Simulation summary

HSE06-D3(BJ)//r²SCAN+rVV10 run on amorphous SiO2 surface bearing 4.1 OH groups per nm², RuO4 adsorbed on a full inhibitor layer of butylphosphonic acid (bound by BuPO3H2 + OH* → PC4H10O3* + H2O; 3.4 per nm²), less one molecule per cell,, surface cell area 1.45 nm² (remark: not checked against measurements; one patch of a glass that a learned potential made; the slab has a lower form) finished: molecular E_ads, negative for exothermic adsorption = -0.69 eV
r²SCAN on r²SCAN+rVV10 geometries run on Yb in place of Al at the 180° domain wall on (10-10) in wurtzite AlN, the zigzag inversion boundary IDB*, charge 0, one defect per 185 Å² of wall, wall moving held flat (remark: not checked against measurements) finished: activation energy for the domain wall to step through the defect (easier direction) = 5.975 eV, barrier to the wall stepping through the defect in the less favourable direction = 6.112 eV, Ea for domain-wall motion past the defect (overall, easy direction) = 6.068 eV, ΔE_barrier for the DW to pass the defect, overall, harder direction = 6.112 eV, energy barrier for moving the defect-free domain wall over the same wall area = 6.017 eV
detailed balance with unit sticking on r²SCAN+rVV10//rev-vdW-DF2 run on CH3CH2CH2CH3 adsorbed on the Ni/Si termination of NiSi(111) (remark: the same calculation in rev-vdW-DF2 missed its lab check on binding energies) finished: log10(k_des/s⁻¹) at 200 °C = 11.2, log10(k_des/s⁻¹) at 300 °C = 11.9, log10(k_des/s⁻¹) at 400 °C = 12.3
transition-state theory on r²SCAN+rVV10 run on F-doped silicon oxide (SiOF) with 7 at.% F (amorphous Si36F8O68 model), reaction Si-F + HBr → Si-Br + HF of one molecule with one Si-F bond, cleavage of one 1.59 Å bond chosen for a low-lying transition state, between an attacked Si bonded to 1 F and 3 O and a leaving F bonded to 1 Si (remark: not checked against measurements; the glass is a bond-switching model; may be several orders of magnitude too high; no tunnelling or back reaction) finished: base-10 logarithm of the unimolecular rate constant in s⁻¹ for reaction of the pre-reactive complex at 25 °C = -15.8, log10 of the number of reactions per bond per second at 25 °C when equilibrated with the gas at 1 bar = -19.0
PBE0-D3(BJ)//ωB97X-D3(BJ) run on the gas-phase dissociation Ga(O2CH) → Ga + O2CH (remark: not checked against measurements) finished: energy required to break the bond at T = 0 K = 4.61 eV
PBE0-D3(BJ) on r²SCAN+rVV10 geometries run on amorphous SiBCN (hydrogen content 8 at.%, cell composition Si28B24N54C8H10), reaction B-C + H2O → B-OH + H-C of one molecule with one B-C bond, single representative site, B-C length 1.55 Å, attacked B coordination 2 N + 1 C, leaving C coordination 2 B + 2 Si, angles at C of 99, 111 and 118 deg to the bond (remark: barely checked against measurements; the glass is a bond-switching model; this glass's gap and easiest reactions may be those of defects; probably about 0.2 eV too low, to judge by coupled cluster on molecules) finished: reaction barrier measured from the free molecule and the empty glass = 1.45 eV, barrier height from the molecule's lowest-energy configuration adjacent to the bond = 2.03 eV
r²SCAN+rVV10//rev-vdW-DF2 run on SiF4_ads → SiF3_ads + F_ads on silicon-terminated TaSi2(10-12) (remark: the same calculation in rev-vdW-DF2 missed its lab check) finished: energy barrier for the surface reaction from the adsorbed initial state = 0.67 eV, energy of the activated complex relative to the reactant in the gas phase = 0.40 eV
r2SCAN run on polar orthorhombic (Pca21) Hf0.5Zr0.5O2 with Ga on 12.5% of the cation sites and Ta on 12.5% of the cation sites, stress-free, one quasi-random Hf12Zr12Ga4Ta4O64 cell, uniform polarization reversal with the polar and spacer layers swapping roles (remark: not checked against measurements; another path to the same state is lower) finished: ferroelectric switching energy barrier = 13.3 meV per formula unit